Computed values

When Ga2MgSr (R3m) is calculated with optB86b-vdW, the DOS within ~0.2 eV of E_F is 0.529 states/eV per atom and the average v_F is 4.440 10⁵ m/s.
We ran optB86b-vdW on Ge4SiSn3 (Cm) (at 1.5 GPa) and found that its DOS within ~0.2 eV of E_F is 0.104 states/eV per atom.
We ran MS-B86bl on CoPrSi (P4/nmm) (remark: 4f moments left out) and found that its DOS within ~0.2 eV of E_F is 0.448 states/eV per atom, its spin polarization P close to the Fermi level is 58.91 % and its largest single-site spin moment (m_max) is 0.390 μB.
We ran optB88-vdW on HfZn (P4/mmm) (cell parameters taken from TiZn) and found that its DOS within ~0.2 eV of E_F is 0.736 states/eV per atom, its average v_F is 5.053 10⁵ m/s, its ħω_p (directional average) is 6.420 eV, its ħω_p,ab is 7.070 eV, its c-axis unscreened plasma energy is 4.865 eV and its orientation-averaged ρλ product is 7.409 10⁻¹⁶ Ω m².
When Hf2IrNi (Fm-3m) is calculated with DFT (r2SCAN), the DOS within ~0.2 eV of E_F is 0.759 states/eV per atom.
When Ga5HfIr (P4/mmm) is calculated with r2SCAN+SOC, the DOS within ~0.2 eV of E_F is 0.345 states/eV per atom.
When BrH2Tl3 (Immm) (at 1.5 GPa) is calculated with hybrid DFT (HSE06), the DOS within ~0.2 eV of E_F is 0.191 states/eV per atom.
When AlGa2LaPt (Imm2) is calculated with BEEF-vdW, the DOS within ~0.2 eV of E_F is 0.492 states/eV per atom.